NaNbMo3Se6S2 (space group P63/mmc, No. 194), neutral vacant selenium site (Va(Se)) by r2SCAN+rVV10 -> change in net spin moment caused by a single vacancy 0.00 Bohr magnetons